SrIrBe2 [No. 166] was studied in DFT-r2SCAN, where its ρ equals 6.93 g/cm³, its crystal binding energy relative to isolated atoms equals 4.49 eV/atom and its D(E_F) equals 0.51 per eV per atom.
Within DFT-r2SCAN, Lu3Pd4 [No. 148] is found to have a net magnetization of 0.00 μB/atom.
Y2HgSe4 [P2/c] was studied in r2SCAN+rVV10, where its net magnetization equals 0.00 μB/atom.
Within DFT-r2SCAN, CdI2-type GeI2 [No. 164] is found to have a r2SCAN-calculated ε_inf of 7.13.
A (001) slab of HfNi2Si3 [No. 139] was studied in learned potential, on a structure that it relaxed and DFT didn't, where its ΔE_ads of C* (MLFF energy, MLFF-optimised geometry) equals 2.35 eV, its ΔE_ads of O* (MLFF energy, MLFF-optimised geometry) equals -0.47 eV and its E_ads(C) − E_ads(O) (MLIP relaxation and energies) equals 2.82 eV.
Within DFT-r2SCAN, Hf3PtGa5 [No. 189] is found to have a heat of formation of -0.61 eV/atom.
BaNiGe2 [Cmcm] was studied in DFT-r2SCAN, where its ρ equals 6.51 g/cm³, its formation energy ΔE_cp relative to the most competing phases equals 98 meV atom⁻¹, its crystal binding energy relative to isolated atoms equals 4.08 eV/atom and its D(E_F) equals 0.64 per eV per atom.
Within DFT-r2SCAN, a (11-2) slab of brannerite-type MgV2O6 is found to have an E_surf of 0.94 J/m2.